DFT results

formula & space group & functional & remark & formation energy referenced to the Cmmm phases of RhPt$_5$ and IrPt$_5$ [meV atom⁻¹] \\
\hline
IrRhPt$_{10}$ & No. 12 & optB86b-vdW & doubtful: it includes the strain energy of another functional's geometry & -1.609 \\